DFT results

* Pb4SSe3 (space group R-3m, #166): PBEsol elastic stiffness c33 79.30 GPa, elastic stiffness c44 48.98 GPa, Poisson's ratio (Voigt–Reuss–Hill average) 0.265, longitudinal wave speed c_L in a polycrystal 3.428 km s⁻¹, polycrystalline transverse sound velocity 1.938 km s⁻¹, Debye temperature derived from elastic moduli 212.1 K